Relaxed structures from a DFT study of the etch step CH3F(g) → CH3 (on 1 O) + F (on 1 Ge) (CH3F breaking its C-F bond) on bare rutile GeO2(110)

They can include metastable forms, forms that only their symmetry keeps from distorting, and reference structures, such as a clean host or a free molecule. Many lattices were held, and may come from another functional. Learned potentials proposed many of the starting structures, and made any amorphous part.

A slab (1 C, 1 F, 48 Ge, 3 H and 96 O atoms), relaxed in r2SCAN+rVV10 with the first 72 atoms held:
149
Lattice="10.6193 0 0 3.3333 10.0826 0 0 0 27.5" pbc="T T F"
O 6.471 0.84 6
O 8.796 2.521 6
O 11.121 4.201 6
O 2.828 5.881 6
O 5.153 7.562 6
O 7.478 9.242 6
Ge 5.308 0 7.066
Ge 7.633 1.681 7.066
Ge 9.959 3.361 7.066
Ge 12.284 5.041 7.066
Ge 3.99 6.722 7.066
Ge 6.316 8.402 7.066
O 8.778 0.096 7.162
O 4.163 1.584 7.163
O 11.103 1.776 7.162
O 6.489 3.264 7.163
O 2.809 3.457 7.162
O 8.814 4.944 7.163
O 5.135 5.137 7.162
O 11.139 6.625 7.163
O 7.46 6.818 7.162
O 2.846 8.305 7.163
O 9.786 8.498 7.162
O 5.171 9.986 7.163
Ge 10.618 0 7.459
Ge 2.324 1.68 7.459
Ge 4.649 3.361 7.459
Ge 6.975 5.041 7.459
Ge 9.3 6.722 7.459
Ge 11.626 8.402 7.459
O 6.47 0.84 8.44
O 8.796 2.52 8.44
O 11.121 4.2 8.44
O 2.827 5.881 8.44
O 5.153 7.561 8.44
O 7.478 9.242 8.44
O 10.617 0 9.256
O 2.323 1.68 9.256
O 4.649 3.361 9.256
O 6.974 5.041 9.256
O 9.299 6.722 9.256
O 11.625 8.402 9.256
Ge 6.47 0.84 10.282
Ge 8.795 2.52 10.282
Ge 11.121 4.2 10.282
Ge 2.827 5.881 10.282
Ge 5.152 7.561 10.282
Ge 7.478 9.242 10.282
O 8.347 0.692 10.391
O 4.593 0.988 10.39
O 10.672 2.372 10.391
O 6.918 2.668 10.39
O 2.378 4.053 10.391
O 9.244 4.349 10.39
O 4.704 5.733 10.391
O 11.569 6.029 10.39
O 7.029 7.413 10.391
O 3.275 7.71 10.39
O 9.355 9.094 10.391
O 5.601 9.39 10.39
Ge 1.161 0.84 10.512
Ge 3.486 2.52 10.512
Ge 5.811 4.201 10.512
Ge 8.137 5.881 10.512
Ge 10.462 7.562 10.512
Ge 12.788 9.242 10.512
O 10.617 -0.001 11.677
O 2.323 1.68 11.677
O 4.649 3.36 11.677
O 6.974 5.041 11.677
O 9.3 6.721 11.677
O 11.625 8.402 11.677
O 2.827 5.883 12.249
O 7.476 9.242 12.248
O 6.477 0.846 12.25
O 8.796 2.522 12.262
O 11.113 4.197 12.252
O 5.152 7.563 12.252
Ge 5.309 0.003 13.403
Ge 7.64 1.689 13.437
Ge 9.949 3.357 13.441
Ge 12.28 5.041 13.406
Ge 3.988 6.722 13.417
Ge 6.315 8.403 13.416
O 8.741 0.147 13.542
O 4.199 1.534 13.536
O 11.067 1.828 13.544
O 6.522 3.216 13.545
O 2.771 3.51 13.537
O 8.848 4.897 13.546
O 5.095 5.191 13.539
O 11.175 6.576 13.537
O 7.421 6.872 13.539
O 2.882 8.254 13.538
O 9.747 8.551 13.537
O 5.208 9.935 13.538
Ge 10.616 0.001 13.643
Ge 2.323 1.682 13.644
Ge 4.647 3.362 13.646
Ge 6.973 5.043 13.649
Ge 9.298 6.724 13.647
Ge 11.624 8.402 13.642
O 6.46 0.835 14.662
O 8.793 2.522 14.711
O 11.128 4.212 14.667
O 2.825 5.883 14.673
O 5.151 7.563 14.677
O 7.477 9.244 14.672
O 2.332 1.677 15.49
O 4.638 3.369 15.494
O 6.965 5.054 15.495
O 9.297 6.734 15.495
O 11.626 8.395 15.491
O 3.337 10.073 15.488
Ge 6.46 0.842 16.451
Ge 11.123 4.208 16.46
Ge 2.828 5.885 16.469
Ge 5.152 7.563 16.472
Ge 7.473 9.243 16.467
Ge 8.795 2.522 16.564
O 8.295 0.729 16.74
O 10.658 2.432 16.726
O 6.932 2.611 16.738
O 9.293 4.316 16.741
Ge 1.16 0.852 16.85
O 4.624 0.936 16.772
O 2.342 4.11 16.774
O 4.665 5.789 16.783
O 11.61 5.986 16.778
O 6.99 7.468 16.783
O 3.312 7.663 16.778
O 9.313 9.149 16.773
Ge 12.784 9.244 16.842
O 5.633 9.341 16.777
Ge 3.485 2.525 16.867
Ge 5.813 4.197 16.862
Ge 8.142 5.878 16.865
Ge 10.46 7.566 16.867
O 10.603 0.021 17.926
O 2.32 1.682 17.94
O 4.648 3.363 17.943
O 6.981 5.031 17.938
O 9.298 6.727 17.945
O 11.622 8.42 17.94
F 8.824 2.605 18.709
H 8.133 0.749 19.266
C 8.699 1.566 19.707
H 9.711 1.25 19.94
H 8.181 2.04 20.536

A slab (1 C, 1 F, 48 Ge, 3 H and 96 O atoms), relaxed in r2SCAN+rVV10 with the first 72 atoms held:
149
Lattice="10.6193 0 0 3.3333 10.0826 0 0 0 27.5" pbc="T T F"
O 6.471 0.84 6
O 8.796 2.521 6
O 11.121 4.201 6
O 2.828 5.881 6
O 5.153 7.562 6
O 7.478 9.242 6
Ge 5.308 0 7.066
Ge 7.633 1.681 7.066
Ge 9.959 3.361 7.066
Ge 12.284 5.041 7.066
Ge 3.99 6.722 7.066
Ge 6.316 8.402 7.066
O 8.778 0.096 7.162
O 4.163 1.584 7.163
O 11.103 1.776 7.162
O 6.489 3.264 7.163
O 2.809 3.457 7.162
O 8.814 4.944 7.163
O 5.135 5.137 7.162
O 11.139 6.625 7.163
O 7.46 6.818 7.162
O 2.846 8.305 7.163
O 9.786 8.498 7.162
O 5.171 9.986 7.163
Ge 10.618 0 7.459
Ge 2.324 1.68 7.459
Ge 4.649 3.361 7.459
Ge 6.975 5.041 7.459
Ge 9.3 6.722 7.459
Ge 11.626 8.402 7.459
O 6.47 0.84 8.44
O 8.796 2.52 8.44
O 11.121 4.2 8.44
O 2.827 5.881 8.44
O 5.153 7.561 8.44
O 7.478 9.242 8.44
O 10.617 0 9.256
O 2.323 1.68 9.256
O 4.649 3.361 9.256
O 6.974 5.041 9.256
O 9.299 6.722 9.256
O 11.625 8.402 9.256
Ge 6.47 0.84 10.282
Ge 8.795 2.52 10.282
Ge 11.121 4.2 10.282
Ge 2.827 5.881 10.282
Ge 5.152 7.561 10.282
Ge 7.478 9.242 10.282
O 8.347 0.692 10.391
O 4.593 0.988 10.39
O 10.672 2.372 10.391
O 6.918 2.668 10.39
O 2.378 4.053 10.391
O 9.244 4.349 10.39
O 4.704 5.733 10.391
O 11.569 6.029 10.39
O 7.029 7.413 10.391
O 3.275 7.71 10.39
O 9.355 9.094 10.391
O 5.601 9.39 10.39
Ge 1.161 0.84 10.512
Ge 3.486 2.52 10.512
Ge 5.811 4.201 10.512
Ge 8.137 5.881 10.512
Ge 10.462 7.562 10.512
Ge 12.788 9.242 10.512
O 10.617 -0.001 11.677
O 2.323 1.68 11.677
O 4.649 3.36 11.677
O 6.974 5.041 11.677
O 9.3 6.721 11.677
O 11.625 8.402 11.677
O 2.824 5.888 12.246
O 7.473 9.248 12.246
O 6.493 0.85 12.255
O 8.797 2.519 12.275
O 11.105 4.182 12.255
O 5.15 7.565 12.251
Ge 5.316 0.008 13.395
Ge 12.273 5.036 13.395
Ge 3.99 6.718 13.416
Ge 6.319 8.401 13.416
O 4.201 1.536 13.525
Ge 7.651 1.702 13.479
Ge 9.933 3.35 13.479
O 2.773 3.511 13.528
O 5.093 5.193 13.537
O 11.173 6.574 13.525
O 7.42 6.875 13.537
O 2.887 8.258 13.548
O 9.746 8.549 13.527
O 5.202 9.932 13.547
Ge 10.616 0.001 13.637
O 8.751 0.14 13.564
Ge 2.329 1.684 13.616
O 11.07 1.816 13.564
O 6.517 3.222 13.553
Ge 4.647 3.364 13.648
O 8.845 4.904 13.553
Ge 9.297 6.724 13.648
Ge 11.62 8.397 13.615
Ge 6.973 5.043 13.654
O 6.448 0.826 14.66
O 11.142 4.218 14.66
O 2.824 5.886 14.671
O 5.152 7.563 14.675
O 7.475 9.247 14.67
O 8.794 2.523 14.751
O 2.366 1.677 15.461
O 4.629 3.377 15.498
O 6.955 5.068 15.497
O 9.291 6.746 15.497
O 11.615 8.36 15.461
O 3.346 10.062 15.533
Ge 6.465 0.835 16.451
Ge 11.128 4.205 16.451
Ge 2.828 5.887 16.467
Ge 5.154 7.56 16.467
Ge 7.473 9.243 16.467
O 8.291 0.683 16.667
Ge 1.209 0.907 16.744
O 10.698 2.423 16.667
Ge 8.793 2.523 16.743
O 6.907 2.593 16.696
O 9.32 4.337 16.697
Ge 12.71 9.218 16.742
O 4.621 0.932 16.778
O 2.348 4.11 16.772
O 4.658 5.799 16.796
O 11.615 5.986 16.777
O 6.983 7.478 16.795
O 3.306 7.686 16.774
O 9.311 9.141 16.772
O 5.615 9.354 16.775
Ge 3.508 2.538 16.878
Ge 5.829 4.179 16.866
Ge 8.153 5.858 16.866
Ge 10.439 7.547 16.875
O 10.6 0.026 17.899
O 2.32 1.673 17.921
O 6.99 5.019 17.935
O 11.635 8.403 17.92
O 4.652 3.373 17.957
O 9.288 6.724 17.956
F 8.833 2.469 18.492
C 10.567 0.094 19.346
H 10.182 1.069 19.638
H 13.239 9.383 19.692
H 4.296 10.03 19.714

A slab (1 C, 1 F, 48 Ge, 3 H and 96 O atoms), relaxed in r2SCAN+rVV10 with the first 72 atoms held:
149
Lattice="10.6193 0 0 3.3333 10.0826 0 0 0 27.5" pbc="T T F"
O 6.471 0.84 6
O 8.796 2.521 6
O 11.121 4.201 6
O 2.828 5.881 6
O 5.153 7.562 6
O 7.478 9.242 6
Ge 5.308 0 7.066
Ge 7.633 1.681 7.066
Ge 9.959 3.361 7.066
Ge 12.284 5.041 7.066
Ge 3.99 6.722 7.066
Ge 6.316 8.402 7.066
O 8.778 0.096 7.162
O 4.163 1.584 7.163
O 11.103 1.776 7.162
O 6.489 3.264 7.163
O 2.809 3.457 7.162
O 8.814 4.944 7.163
O 5.135 5.137 7.162
O 11.139 6.625 7.163
O 7.46 6.818 7.162
O 2.846 8.305 7.163
O 9.786 8.498 7.162
O 5.171 9.986 7.163
Ge 10.618 0 7.459
Ge 2.324 1.68 7.459
Ge 4.649 3.361 7.459
Ge 6.975 5.041 7.459
Ge 9.3 6.722 7.459
Ge 11.626 8.402 7.459
O 6.47 0.84 8.44
O 8.796 2.52 8.44
O 11.121 4.2 8.44
O 2.827 5.881 8.44
O 5.153 7.561 8.44
O 7.478 9.242 8.44
O 10.617 0 9.256
O 2.323 1.68 9.256
O 4.649 3.361 9.256
O 6.974 5.041 9.256
O 9.299 6.722 9.256
O 11.625 8.402 9.256
Ge 6.47 0.84 10.282
Ge 8.795 2.52 10.282
Ge 11.121 4.2 10.282
Ge 2.827 5.881 10.282
Ge 5.152 7.561 10.282
Ge 7.478 9.242 10.282
O 8.347 0.692 10.391
O 4.593 0.988 10.39
O 10.672 2.372 10.391
O 6.918 2.668 10.39
O 2.378 4.053 10.391
O 9.244 4.349 10.39
O 4.704 5.733 10.391
O 11.569 6.029 10.39
O 7.029 7.413 10.391
O 3.275 7.71 10.39
O 9.355 9.094 10.391
O 5.601 9.39 10.39
Ge 1.161 0.84 10.512
Ge 3.486 2.52 10.512
Ge 5.811 4.201 10.512
Ge 8.137 5.881 10.512
Ge 10.462 7.562 10.512
Ge 12.788 9.242 10.512
O 10.617 -0.001 11.677
O 2.323 1.68 11.677
O 4.649 3.36 11.677
O 6.974 5.041 11.677
O 9.3 6.721 11.677
O 11.625 8.402 11.677
O 6.477 0.846 12.25
O 11.114 4.196 12.247
O 2.828 5.883 12.246
O 5.152 7.562 12.25
O 7.478 9.242 12.246
O 8.794 2.52 12.259
Ge 5.31 0.002 13.404
Ge 7.64 1.685 13.437
Ge 9.95 3.354 13.432
Ge 12.282 5.04 13.4
Ge 3.99 6.722 13.415
Ge 6.316 8.402 13.415
O 8.742 0.145 13.542
O 4.199 1.533 13.534
O 11.068 1.826 13.541
O 6.524 3.215 13.543
O 2.772 3.509 13.533
O 8.849 4.896 13.542
O 5.096 5.191 13.535
O 11.177 6.574 13.534
O 7.422 6.871 13.535
O 2.883 8.253 13.536
O 9.748 8.549 13.532
O 5.209 9.933 13.536
Ge 10.617 -0.001 13.645
Ge 2.324 1.68 13.642
Ge 4.648 3.361 13.645
Ge 6.974 5.042 13.645
Ge 9.3 6.723 13.642
Ge 11.625 8.401 13.645
O 6.46 0.832 14.664
O 8.797 2.521 14.705
O 11.131 4.207 14.657
O 2.828 5.882 14.67
O 5.154 7.562 14.675
O 7.478 9.242 14.671
O 2.332 1.676 15.49
O 4.639 3.367 15.491
O 6.966 5.054 15.491
O 9.297 6.733 15.49
O 11.626 8.392 15.492
O 3.339 10.073 15.492
Ge 11.128 4.206 16.443
Ge 6.465 0.837 16.457
Ge 2.832 5.886 16.465
Ge 5.153 7.563 16.471
Ge 7.476 9.242 16.466
Ge 8.794 2.521 16.555
O 8.295 0.726 16.728
O 10.657 2.434 16.733
O 6.933 2.61 16.725
O 9.297 4.316 16.73
Ge 1.159 0.846 16.85
O 4.625 0.935 16.771
O 2.345 4.109 16.768
O 4.671 5.786 16.778
Ge 8.142 5.88 16.847
O 11.611 5.981 16.767
O 6.992 7.465 16.777
O 3.314 7.663 16.777
O 9.313 9.143 16.773
O 5.638 9.34 16.778
Ge 3.486 2.522 16.864
Ge 5.816 4.191 16.861
Ge 10.464 7.563 16.864
Ge 12.779 9.252 16.863
O 10.605 0.027 17.935
O 2.314 1.689 17.94
O 4.648 3.361 17.941
O 6.996 5.022 17.933
O 9.304 6.71 17.939
O 11.625 8.401 17.942
F 8.729 2.475 18.688
H 10.626 2.771 19.38
H 9.519 4.227 19.378
C 9.629 3.162 19.58
H 9.286 2.9 20.577

A slab (1 C, 1 F, 48 Ge, 3 H and 96 O atoms), relaxed in r2SCAN+rVV10 with the first 72 atoms held:
149
Lattice="10.6193 0 0 3.3333 10.0826 0 0 0 27.5" pbc="T T F"
O 6.471 0.84 6
O 8.796 2.521 6
O 11.121 4.201 6
O 2.828 5.881 6
O 5.153 7.562 6
O 7.478 9.242 6
Ge 5.308 0 7.066
Ge 7.633 1.681 7.066
Ge 9.959 3.361 7.066
Ge 12.284 5.041 7.066
Ge 3.99 6.722 7.066
Ge 6.316 8.402 7.066
O 8.778 0.096 7.162
O 4.163 1.584 7.163
O 11.103 1.776 7.162
O 6.489 3.264 7.163
O 2.809 3.457 7.162
O 8.814 4.944 7.163
O 5.135 5.137 7.162
O 11.139 6.625 7.163
O 7.46 6.818 7.162
O 2.846 8.305 7.163
O 9.786 8.498 7.162
O 5.171 9.986 7.163
Ge 10.618 0 7.459
Ge 2.324 1.68 7.459
Ge 4.649 3.361 7.459
Ge 6.975 5.041 7.459
Ge 9.3 6.722 7.459
Ge 11.626 8.402 7.459
O 6.47 0.84 8.44
O 8.796 2.52 8.44
O 11.121 4.2 8.44
O 2.827 5.881 8.44
O 5.153 7.561 8.44
O 7.478 9.242 8.44
O 10.617 0 9.256
O 2.323 1.68 9.256
O 4.649 3.361 9.256
O 6.974 5.041 9.256
O 9.299 6.722 9.256
O 11.625 8.402 9.256
Ge 6.47 0.84 10.282
Ge 8.795 2.52 10.282
Ge 11.121 4.2 10.282
Ge 2.827 5.881 10.282
Ge 5.152 7.561 10.282
Ge 7.478 9.242 10.282
O 8.347 0.692 10.391
O 4.593 0.988 10.39
O 10.672 2.372 10.391
O 6.918 2.668 10.39
O 2.378 4.053 10.391
O 9.244 4.349 10.39
O 4.704 5.733 10.391
O 11.569 6.029 10.39
O 7.029 7.413 10.391
O 3.275 7.71 10.39
O 9.355 9.094 10.391
O 5.601 9.39 10.39
Ge 1.161 0.84 10.512
Ge 3.486 2.52 10.512
Ge 5.811 4.201 10.512
Ge 8.137 5.881 10.512
Ge 10.462 7.562 10.512
Ge 12.788 9.242 10.512
O 10.617 -0.001 11.677
O 2.323 1.68 11.677
O 4.649 3.36 11.677
O 6.974 5.041 11.677
O 9.3 6.721 11.677
O 11.625 8.402 11.677
O 6.476 0.846 12.25
O 11.113 4.197 12.247
O 2.827 5.884 12.246
O 7.476 9.243 12.247
O 8.793 2.521 12.258
O 5.152 7.563 12.25
Ge 5.309 0.002 13.405
Ge 7.639 1.685 13.437
Ge 9.949 3.355 13.432
Ge 12.282 5.04 13.401
Ge 3.989 6.722 13.416
Ge 6.315 8.403 13.415
O 8.741 0.145 13.541
O 4.199 1.533 13.536
O 11.067 1.826 13.541
O 6.523 3.216 13.545
O 2.771 3.509 13.532
O 8.849 4.896 13.543
O 5.096 5.191 13.533
O 11.176 6.574 13.535
O 7.422 6.871 13.534
O 2.883 8.253 13.537
O 9.748 8.549 13.532
O 5.208 9.934 13.537
Ge 10.616 0 13.647
Ge 2.323 1.68 13.644
Ge 4.647 3.362 13.645
Ge 6.973 5.042 13.644
Ge 9.299 6.723 13.642
Ge 11.624 8.402 13.646
O 6.46 0.831 14.665
O 8.797 2.519 14.705
O 11.131 4.206 14.658
O 2.828 5.881 14.671
O 5.153 7.562 14.676
O 7.477 9.241 14.672
O 2.329 1.678 15.491
O 4.636 3.37 15.491
O 6.963 5.057 15.49
O 9.294 6.736 15.49
O 11.624 8.395 15.492
O 3.336 10.075 15.493
Ge 11.126 4.206 16.444
Ge 6.463 0.837 16.457
Ge 2.83 5.885 16.467
Ge 5.15 7.564 16.472
Ge 7.474 9.242 16.467
Ge 8.792 2.521 16.555
O 8.293 0.727 16.733
O 10.655 2.436 16.741
O 6.931 2.612 16.72
O 9.293 4.318 16.723
O 4.624 0.935 16.77
O 2.343 4.109 16.771
O 4.669 5.787 16.783
Ge 8.138 5.881 16.843
O 11.608 5.981 16.767
O 6.99 7.466 16.781
O 3.312 7.663 16.776
O 9.311 9.143 16.776
O 5.635 9.34 16.778
Ge 1.157 0.847 16.854
Ge 3.484 2.523 16.865
Ge 5.814 4.192 16.861
Ge 10.461 7.563 16.865
Ge 12.777 9.251 16.863
O 10.604 0.023 17.936
O 2.315 1.687 17.941
O 4.648 3.361 17.942
O 6.996 5.021 17.932
O 9.302 6.707 17.939
O 11.624 8.4 17.942
F 8.718 2.488 18.689
H 9.459 4.285 19.324
H 10.582 2.848 19.435
C 9.573 3.233 19.58
H 9.196 3.016 20.575
